DFT results

Calculations on FeNa₃S₅Sn in C222 with DFT (r2SCAN) yield a net magnetic moment μ of 0.0 μB per atom.
With r2SCAN+rVV10, we obtain for B₂F₂O₃Pb in Pmn2₁ a net magnetic moment μ of 0.0 μB per atom.